DFT results

PBEsol predicts that the band of the antisymmetric B-H stretch of BH2 bonded to Ge and Si (one mode per cell) at the reacting site after the step BH3(g) + H* → BH2* + H2(g) (at a surface Ge atom next to Si) on H-covered Si(001)-2×1 (2.4 nm² cell) (remark: the product may have lower forms) has a bond length averaged over the stretching bonds of 1.204 Å.

PBEsol predicts that the band of the Si-O stretch of OH bonded to Hf and Si (mixed with the motion of the slab's own bonds; one mode per cell) at the reacting site before the step Hf-O-H* + SiCl4 → Hf-O-SiCl3* + HCl (earlier: HfCl4 binds at O-H and loses Cl as HCl, then H2O replaces the grafted group's Cl with OH, releasing HCl (three times)) on hydroxylated α-cristobalite SiO₂(101) (single silanols, 4.9 OH/nm²) (1.6 nm² per periodic cell) has a bond length averaged over the stretching bonds of 1.679 Å.